Calculated properties

According to rev-vdW-DF2, Al(Me-amd) adsorbed on Al/Rh-terminated RhAl(110) (Me-amd: N,N'-dimethylacetamidinate) has a shortest Al-Rh distance (adsorbate Al, surface Rh) of 2.48 angstrom, a d_min(Al_ads-Al_surf) of 2.93 angstrom, an adsorbate Al–N bond length of 1.93 angstrom, a longest C-N bond length in the adsorbate of 1.45 angstrom, an adsorbate Al–C bond length of 2.36 angstrom and a length of the C–C bond in the adsorbed state of 1.50 angstrom.